lanthanum- and potassium-codoped perovskite SrZrO3, 1 La and 1 K for Sr per 8 formula units, lowest arrangement found, stress-free, space group Pm; GGA-PBEsol (remark: not checked against measurements); softest optical mode frequency at Γ (40 atoms per cell, LO-TO splitting not included): 65 cm-1; frequency of the highest zone-center optical mode (40 atoms per cell, no LO/TO splitting): 778 cm-1
W-substituted anatase TiO2 with 2 of the Ti atoms replaced and 1 removed in every 16 formula units, lowest arrangement found, stress-free, space group C2; GGA-PBEsol (remark: not checked against measurements); softest optical mode frequency at Γ (47 atoms per cell, LO-TO splitting not included): 65 cm-1; frequency of the highest zone-center optical mode (47 atoms per cell, no LO/TO splitting): 978 cm-1